Calculations on splitting of CHCO* into co-products CH* and CO* on the (10-15) face of ruthenium with rev-vdW-DF2 (remark: not checked against measurements) yield a ΔE_rxn (species adsorbed separately) of -0.79 eV. Calculations on an F atom (bonded to W; one of 4 alike) of intact adsorbed WF6 on (2×2) phase of fcc-site O on Ir(111) at 1/4 ML coverage (coverage 0.98 × 10¹⁴ cm⁻²) with r2SCAN ΔSCF on r2SCAN+rVV10 geometries (remark: its lab check passed, but had no case like this; partly dissociated, with a bond stretched by over 18%; a bond of the surface opens) yield a BE(F 1s) relative to the Fermi edge with single-line experimental calibration of 683.39 eV.